a free-standing (111) film of 6 cation layers cut from polar orthorhombic (Pca21) HfO2, polar axis c, 1×2 cell, with 2 × (OH⁻ added on the positive face and H⁺ added on the negative face), doped with 2 Al for Hf and 1 O vacancy per 90 Å² cell, dopants in the outermost cation layer at the polarization's positive face / LDA on r2SCAN+rVV10 geometries (remark: the same calculation in r2SCAN+rVV10 missed its lab check; includes a lasting rearrangement of the host) / segregation energy E_seg relative to the slab centre (negative = favourable) -1.246 eV per Al
(10-10)-cut slab of B4 (wurtzite, P63mc) GaN with 6 cationic layers and vacuum on both sides, 2×1 cell, bare, 1 Al_Ga per 33 Å² cell, dopants in the second cation layer / one-shot HSE06 on r2SCAN+rVV10 orbitals and geometries (remark: the same calculation in r2SCAN+rVV10 missed its lab check) / segregation energy E_seg relative to the slab centre (negative = favourable) 0.001 eV per Al